With scalar-relativistic r²SCAN, we obtain for the isolated neutral Ar–In diatomic system (lowest electronic state found, spin-unrestricted) an expectation value of S² at a separation of 0.6 Å of 0.95, an expectation value of S² at a separation of 0.7 Å of 0.76, an expectation value of S² at a separation of 0.8 Å of 0.76, an expectation value of S² at a separation of 0.9 Å of 0.76, an expectation value of S² at a separation of 1 Å of 0.76 and an expectation value of S² at a separation of 1.1 Å of 0.76. Calculations on the isolated neutral I–Tl diatomic system (lowest electronic state found, spin-unrestricted) with scalar-relativistic r²SCAN yield an expectation value of S² at a separation of 1.5 Å of 0.00, an expectation value of S² at a separation of 1.6 Å of 0.00, an expectation value of S² at a separation of 1.8 Å of 0.00, an expectation value of S² at a separation of 2 Å of 0.00, an expectation value of S² at a separation of 2.2 Å of 0.00 and an expectation value of S² at a separation of 2.4 Å of 0.00. With scalar-relativistic r²SCAN, we obtain for the isolated neutral Ir–Au diatomic system (lowest electronic state found, spin-unrestricted) an expectation value of S² at a separation of 1 Å of 2.01, an expectation value of S² at a separation of 1.1 Å of 2.01, an expectation value of S² at a separation of 1.2 Å of 2.01, an expectation value of S² at a separation of 1.3 Å of 2.01, an expectation value of S² at a separation of 1.4 Å of 2.02 and an expectation value of S² at a separation of 1.5 Å of 2.05. With scalar-relativistic r²SCAN, we obtain for an isolated pair of neutral O and Tl atoms (lowest electronic state found, spin-unrestricted) an expectation value of S² at a separation of 0.2 Å of 0.76, an expectation value of S² at a separation of 0.25 Å of 0.76, an expectation value of S² at a separation of 0.3 Å of 0.75, an expectation value of S² at a separation of 0.35 Å of 0.75, an expectation value of S² at a separation of 0.4 Å of 0.75 and an expectation value of S² at a separation of 0.45 Å of 0.76. Calculations on an isolated pair of neutral Cl atoms (lowest electronic state found, spin-unrestricted) with scalar-relativistic r²SCAN yield an expectation value of S² at a separation of 1.6 Å of 0.00, an expectation value of S² at a separation of 1.8 Å of 0.00 and an expectation value of S² at a separation of 2 Å of 0.00. Calculations on an isolated pair of neutral Cu atoms (lowest electronic state found, spin-unrestricted) with scalar-relativistic r²SCAN yield an expectation value of S² at a separation of 0.25 Å of 2.01, an expectation value of S² at a separation of 0.3 Å of 2.00, an expectation value of S² at a separation of 0.35 Å of 0.00, an expectation value of S² at a separation of 0.4 Å of 0.00, an expectation value of S² at a separation of 0.45 Å of 0.00 and an expectation value of S² at a separation of 0.5 Å of 0.00. With scalar-relativistic r²SCAN, we obtain for an isolated pair of neutral V and Te atoms (lowest electronic state found, spin-unrestricted) an expectation value of S² at a separation of 0.3 Å of 1.76, an expectation value of S² at a separation of 0.35 Å of 0.76, an expectation value of S² at a separation of 0.4 Å of 0.75, an expectation value of S² at a separation of 0.45 Å of 0.76, an expectation value of S² at a separation of 0.5 Å of 0.76 and an expectation value of S² at a separation of 0.6 Å of 0.76. With scalar-relativistic r²SCAN, we obtain for the isolated neutral P–V diatomic system (lowest electronic state found, spin-unrestricted) an expectation value of S² at a separation of 1.6 Å of 2.03, an expectation value of S² at a separation of 1.8 Å of 2.13 and an expectation value of S² at a separation of 2 Å of 2.55. Calculations on the isolated neutral C–Sc diatomic system (lowest electronic state found, spin-unrestricted) with scalar-relativistic r²SCAN yield an expectation value of S² at a separation of 0.8 Å of 0.75, an expectation value of S² at a separation of 0.9 Å of 0.75, an expectation value of S² at a separation of 1 Å of 0.75, an expectation value of S² at a separation of 1.1 Å of 0.75, an expectation value of S² at a separation of 1.2 Å of 0.75 and an expectation value of S² at a separation of 1.3 Å of 0.75. With scalar-relativistic r²SCAN, we obtain for an isolated pair of neutral Tc and Hg atoms (lowest electronic state found, spin-unrestricted) an expectation value of S² at a separation of 1.5 Å of 3.76, an expectation value of S² at a separation of 1.6 Å of 3.87, an expectation value of S² at a separation of 1.8 Å of 3.90, an expectation value of S² at a separation of 2 Å of 8.82, an expectation value of S² at a separation of 2.2 Å of 8.81 and an expectation value of S² at a separation of 2.4 Å of 8.81. With scalar-relativistic r²SCAN, we obtain for the isolated neutral Xe–Cs diatomic system (lowest electronic state found, spin-unrestricted) an expectation value of S² at a separation of 1.4 Å of 3.76, an expectation value of S² at a separation of 1.5 Å of 3.76, an expectation value of S² at a separation of 1.6 Å of 3.76, an expectation value of S² at a separation of 1.8 Å of 0.75, an expectation value of S² at a separation of 2 Å of 0.75 and an expectation value of S² at a separation of 2.2 Å of 0.75. With scalar-relativistic r²SCAN, we obtain for the isolated neutral P–Cl diatomic system (lowest electronic state found, spin-unrestricted) an expectation value of S² at a separation of 0.45 Å of 1.00, an expectation value of S² at a separation of 0.5 Å of 1.00, an expectation value of S² at a separation of 0.6 Å of 1.00, an expectation value of S² at a separation of 0.7 Å of 1.00, an expectation value of S² at a separation of 0.8 Å of 2.03 and an expectation value of S² at a separation of 0.9 Å of 2.01.